DFT results

compound; space group; system; functional; mean distance from C to 3 Sn neighbours (for the defect's C) [Å]
rutile stannic oxide; P4₂/mnm; substitutional carbon on the oxygen site, -1 charge state, C_2v configuration; RPBE at r²SCAN's lattice; 2.067